Computed values

crystal, symmetry, case, method, remark, result
cubic caesium lead bromide, -, -, SCAN, -, mean electron effective mass 0.23 m_e
Pd3Ag2S, P4132, "neutral S-on-Pd antisite, 24-atom cell, from the pure elements", MACE-MPA-0 (machine-learned potential), -, formation energy 1.15 eV
MoOBr4, I4, "N_O defect, 1 in every 5 substituted", DFT (r2SCAN), doubtful: it includes the strain energy of another functional's geometry, substitution energy 3.75 eV
Sr4YSe5, I4/m, "neutral Sr_i defect, supercell of 30 atoms", DFT (r2SCAN), -, density of states within about 0.4 eV of the Fermi level 0.327 states/eV per atom